Calculated properties

| formula | space group | functional | formation energy [eV per atom] |
|---|---|---|---|
| MgLa<sub>2</sub>GeO<sub>6</sub> | R3, No. 146 | r²SCAN+U | -3.16 |